r2SCAN meta-GGA predicts that Zn2(SO4)S [P2_1, monoclinic] has a Fröhlich coupling α of the electrons of 2.01, a binding of the electrons' large polaron of 88.8 meV, an electronic permittivity behind the polarons of 3.44, a static permittivity behind the polarons of 8.2 and a mean energy of the longitudinal polar phonons of 43 meV.
r2SCAN meta-GGA gives the cesium scandium oxide CsScO2 [R-3m, rhombohedral] a Fröhlich coupling α of the electrons of 2.17, a binding of the electrons' large polaron of 134.6 meV, a Fröhlich coupling α of the holes of 3.65, a binding of the holes' large polaron of 237.4 meV, a mean energy of the longitudinal polar phonons of 61 meV and an electronic permittivity behind the polarons of 4.18.
r2SCAN meta-GGA gives PbGeBrF3 [P3m1, trigonal] a Fröhlich coupling α of the electrons of 3.15, a binding of the electrons' large polaron of 85.3 meV, a Fröhlich coupling α of the holes of 4.41, a binding of the holes' large polaron of 122.7 meV, an electronic permittivity behind the polarons of 4.04 and a static permittivity behind the polarons of 20.1.
r2SCAN meta-GGA predicts that RbNaO [P4/nmm] has a Fröhlich coupling α of the electrons of 2.69, a binding of the electrons' large polaron of 106.7 meV, a Fröhlich coupling α of the holes of 8.04, a mean energy of the longitudinal polar phonons of 38 meV, an electronic permittivity behind the polarons of 3.11 and a static permittivity behind the polarons of 11.9.